boron nitride (space group Fm-3m, cubic)
functional: rev-vdW-DF2
calculated density: 3.823 g/cm^3
average nearest-neighbour interatomic distance: 1.753 angstrom
unit cell dimension a: 3.507 angstrom
minimum distance from B to any other atom: 1.753 angstrom
measured: BN (phase not stated): density 2.2 g/cm³ (vapour-deposited, anisotropic)

GaAlBaO3F2 (space group P-62c, hexagonal)
functional: GGA-PBEsol
calculated density: 5.115 g/cm^3
average nearest-neighbour interatomic distance: 1.941 angstrom
unit cell dimension a: 5.407 angstrom
length of lattice vector c: 8.206 angstrom
mean bond length between the Ga site and its 3 nearest neighbours: 1.812 angstrom

Bi4CuAu3 (space group P2/m, monoclinic)
functional: GGA-PBEsol
calculated density: 12.84 g/cm^3
average nearest-neighbour interatomic distance: 2.797 angstrom
unit cell dimension a: 5.454 angstrom
b lattice parameter: 4.496 angstrom
length of lattice vector c: 7.863 angstrom
cell angle beta (conventional cell): 90.61 °

Nb2S2SeTe (space group P3m1, trigonal)
functional: PBE+D3(BJ)
calculated density: 6.035 g/cm^3
average nearest-neighbour interatomic distance: 2.539 angstrom
unit cell dimension a: 3.406 angstrom
length of lattice vector c: 12.50 angstrom
mean bond length between the Nb site and its 6 nearest neighbours: 2.579 angstrom

CoAgRu (space group I4mm)
functional: GGA-PBEsol
calculated density: 11.09 g/cm^3
average nearest-neighbour interatomic distance: 2.500 angstrom
unit cell dimension a: 2.657 angstrom
length of lattice vector c: 11.37 angstrom
mean bond length between the Ru site and its 12 nearest neighbours: 2.649 angstrom

AlSc2InN4 (space group P3m1, trigonal)
functional: GGA-PBE
calculated density: 4.285 g/cm^3
average nearest-neighbour interatomic distance: 2.039 angstrom
unit cell dimension a: 3.448 angstrom
length of lattice vector c: 21.66 angstrom
mean bond length between the Sc site and its 4 nearest neighbours: 2.092 angstrom

CdYNaN2 (space group P-4m2, tetragonal)
functional: GGA-PBEsol
calculated density: 4.259 g/cm^3
average nearest-neighbour interatomic distance: 2.397 angstrom
unit cell dimension a: 4.133 angstrom
length of lattice vector c: 5.760 angstrom
mean bond length between the Na site and its 6 nearest neighbours: 2.819 angstrom

GaIn3As4 (space group R3m, rhombohedral)
functional: r²SCAN
calculated density: 5.472 g/cm^3
average nearest-neighbour interatomic distance: 2.571 angstrom
unit cell dimension a: 4.244 angstrom
length of lattice vector c: 41.67 angstrom
mean bond length between the As site and its 4 nearest neighbours: 2.601 angstrom

TiFeO3 (space group R3m)
functional: GGA-PBE
calculated density: 3.586 g/cm^3
average nearest-neighbour interatomic distance: 1.841 angstrom
unit cell dimension a: 5.684 angstrom
length of lattice vector c: 7.535 angstrom
mean bond length between the Ti site and its 3 nearest neighbours: 1.810 angstrom
measured: TiFeO3 (ilmenite, R-3): density 4.79 g/cm³

CdCu3O4 (space group Pm)
functional: GGA-PBEsol
calculated density: 6.418 g/cm^3
average nearest-neighbour interatomic distance: 1.941 angstrom
unit cell dimension a: 5.192 angstrom
b lattice parameter: 3.319 angstrom
length of lattice vector c: 5.564 angstrom
cell angle beta (conventional cell): 97.86 °

α-GaPO4 (space group P3121)
functional: GGA-PBE
calculated density: 3.369 g/cm^3
average nearest-neighbour interatomic distance: 1.599 angstrom
unit cell dimension a: 4.999 angstrom
length of lattice vector c: 11.25 angstrom
mean bond length between the P site and its 4 nearest neighbours: 1.550 angstrom
measured: density 3.57 g/cm³ (α-quartz homeotype, single crystal, 298 K), a = 4.87, c = 11.05 Å (trigonal)

magnesium silicon nitride (space group P3m1, trigonal)
functional: GGA-PBEsol
calculated density: 3.071 g/cm^3
average nearest-neighbour interatomic distance: 1.785 angstrom
unit cell dimension a: 3.086 angstrom
length of lattice vector c: 5.272 angstrom
mean bond length between the Si site and its 4 nearest neighbours: 1.838 angstrom
measured: MgSiN2 (Pna21): density 3140 kg/m³ (ceramic, 300 K)

fluorite-type Sn2Pt
functional: GGA-PBEsol
calculated density: 10.70 g/cm^3
average nearest-neighbour interatomic distance: 2.793 angstrom
unit cell dimension a: 6.450 angstrom
mean bond length between the Sn site and its 4 nearest neighbours: 2.793 angstrom
measured: a = 6.43 Å (fluorite type (C1), 298 K)

HgY (space group R-3m, rhombohedral)
functional: r²SCAN
calculated density: 8.630 g/cm^3
average nearest-neighbour interatomic distance: 3.123 angstrom
unit cell dimension a: 3.807 angstrom
length of lattice vector c: 13.31 angstrom
minimum distance from Hg to any other atom: 3.123 angstrom

palladium, -1% biaxial strain in the (001) plane
functional: r²SCAN
calculated density: 11.89 g/cm^3
average nearest-neighbour interatomic distance: 2.736 angstrom
shortest Pd–X distance (X in the first shell): 2.736 angstrom
largest Pd–ligand distance in the first coordination shell: 2.772 angstrom
εzz (z normal to the (001) plane): 1.567 %
measured: unstrained Pd (Fm-3m): density 12.03 g/cm³ (293 K)

Sn2GeS3 (space group P-3m1, trigonal)
functional: GGA-PBEsol
calculated density: 5.093 g/cm^3
average nearest-neighbour interatomic distance: 2.783 angstrom
unit cell dimension a: 3.963 angstrom
length of lattice vector c: 9.740 angstrom
mean bond length between the S site and its 6 nearest neighbours: 2.807 angstrom